{"compound": "amorphous In-Ga oxide (In:Ga = 1:5)", "system": "In atom (neighbours O at 2.06, 2.15, 2.18 and 2.24 Å; nearest metal Ga at 3.04 Å; 3.74 Å from the defect) with the most spin in its sphere at an O vacancy holding one H (charge 0; as H on metal; the missing O was bonded to 3 Ga; nearest metals Ga at 1.8 Å, Ga at 2.1 Å, Ga at 2.3 Å, Ga at 3.2 Å and Ga at 3.3 Å)", "method": "LAK on r²SCAN geometries", "remark": "not checked against measurements; a learned potential made the glass; it may ionize in a larger cell; the isotropic part lacks core polarization; this form is never the stable one in HSE06", "A_iso(¹¹⁵In) [MHz]": 2676, "¹¹⁵In HFCC (smallest-magnitude principal component) [MHz]": 2606, "¹¹⁵In A-tensor principal value (middle by absolute value) [MHz]": 2616, "principal ¹¹⁵In hyperfine coupling constant of greatest magnitude [MHz]": 2806}
{"compound": "stack of Al2O3 on Ga-terminated GaSb(001)", "system": "interface 1, the upper cation-terminated (001) face of GaSb against Al2O3", "method": "HSE06", "remark": "one small model of the interface; this method missed its lab check", "valence band edge of GaSb relative to that of amorphous Al2O3 [eV]": 3.08, "conduction band offset, EC(a-Al2O3) − EC(GaSb) [eV]": 1.81}
{"compound": "gaseous Ir(hfac)(CO)", "system": "name: carbonyl(hexafluoroacetylacetonato)iridium", "method": "r²SCAN-D4//ωB97X-D3(BJ)", "remark": "not checked against measurements", "vertical ionisation energy (VIE) [eV]": 8.47, "IE_ad [eV]": 8.40, "vertical electron affinity [eV]": 2.30, "adiabatic electron affinity (EA_a) [eV]": 2.56, "vertical electron detachment energy of the anion [eV]": 3.11}
{"compound": "reaction AlCpCl2* → AlCl2* + (Cp)* on Al/Co-terminated CoAl(110)", "method": "harmonic transition-state theory on r²SCAN+rVV10//rev-vdW-DF2", "remark": "the same calculation in rev-vdW-DF2 missed its lab check on barriers; the energy of spin polarization is rev-vdW-DF2's; the slab's lower magnetic state isn't used", "log10 of the forward rate constant in s⁻¹ at 200 °C": 5.8, "log10 of the forward rate constant in s⁻¹ at 300 °C": 7.2, "log10 of the forward rate constant in s⁻¹ at 400 °C": 8.2, "log10 of the reverse rate constant in s⁻¹ at 300 °C, per site at unit coverages": 10.1, "log10 of the reaction probability per gas-surface collision at 300 °C": 0.0}
{"compound": "unsupported (110) nanosheet of 6 cation layers taken from the Pbcn polymorph of TiO2 (isostructural with α-PbO2)", "system": "pristine surface, indexed using lattice parameters 4.5, 5.5 and 4.9 Å", "method": "r²SCAN+rVV10", "remark": "not checked against measurements", "surface energy γ (mean of both faces) [J m-2]": 1.41, "vacuum-level difference ΔE_vac between the two sides (absolute value) [eV]": 0.01}
{"compound": "A15 Mo3Ge", "system": "Fuchs–Sondheimer p = 0, no grain-boundary scattering, averaged over orientations", "method": "PBEsol + a Boltzmann size-effect model", "remark": "not checked against measurements; its bulk resistivity comes from a calculation that missed its lab check", "electrical resistivity as a 5 nm thin film at 295 K [micro-ohm cm]": 23.5, "electrical resistivity as a 10 nm thin film at 295 K [micro-ohm cm]": 19.0, "electrical resistivity as a 20 nm thin film at 295 K [micro-ohm cm]": 16.7, "electrical resistivity as a 50 nm thin film at 295 K [micro-ohm cm]": 15.4}
{"compound": "vapor-phase conversion of RhCl(CO)2 and Al(CH3)3 into Rh(CH3)(CO)2 and Al(CH3)2Cl by exchange of ligands", "method": "ωB97M-V//ωB97X-D3(BJ)", "remark": "not checked against measurements", "enthalpy change of the reaction at 298 K [kJ/mol]": -34.1, "reaction free energy ΔG at 100 °C and 1 bar [kJ/mol]": -37.9, "reaction free energy ΔG at 200 °C and 1 bar [kJ/mol]": -38.9, "reaction free energy ΔG at 300 °C and 1 bar [kJ/mol]": -40.0, "reaction free energy ΔG at 400 °C and 1 bar [kJ/mol]": -41.1}
{"compound": "indium gallium zinc oxide", "space_group": "#10", "system": "rhenium at the gallium position, no cation disorder, net spin moment per supercell 1 μB in charge state +3 and 2 μB in charge state +2", "method": "HSE06", "remark": "such values missed their lab check", "luminescence band width at 0 K for capture of an electron by the defect with charge +3 [eV]": 0.51}
{"compound": "reaction acac* → CH3C(CH)O* + CH3CO* on Ru(10-15)", "system": "acac: acetylacetonate", "method": "optB88-vdW//rev-vdW-DF2", "remark": "not checked against measurements", "ΔrE for separately adsorbed species [eV]": 0.14}
{"compound": "SiC", "space_group": "P63mc", "system": "V on Si's site at the triple Shockley stacking fault (5,3) on (0001), 4H polytype, Zhdanov numbers counted towards the Si face, charge +1", "method": "PBEsol on rescaled r²SCAN geometries (VASP)", "remark": "not checked against measurements; uncertain by about 0.01 eV from the potential step across the fault", "energy change on moving the guest from a bulk cubic site on its lower-energy side of the polar fault to the site nearest the fault plane (negative if bound) [eV]": 0.114, "energy change on moving the guest from a bulk cubic site on its lower-energy side of the polar fault to the lowest-energy site near the fault (negative if bound) [eV]": 0.056}
{"compound": "gas-phase dissociative ionization e⁻ + Mo(EtCp)(NO) → Mo(EtCp) + NO⁺ + 2 e⁻", "method": "ωB97M-V//ωB97X-D3(BJ)", "remark": "not checked against measurements; a ground state's spin is unsure", "reaction threshold energy from thermochemistry at 0 K [eV]": 12.60}
{"compound": "Mg-doped wurtzite ZnO with Mg on 16.7% of cation sites", "system": "film orientation (0001), biaxial strain +2%, one Zn40Mg8O48 SQS, switching path: uniform, via layered hexagonal", "method": "r²SCAN+rVV10", "remark": "this method missed its lab check; real films switch at far lower fields", "forward-switching intrinsic Ec, from the steepest gradient of the energy–polarization path [MV/cm]": 16.3, "intrinsic coercive field for backward switching, from the steepest slope of the energy path [MV/cm]": 16.3}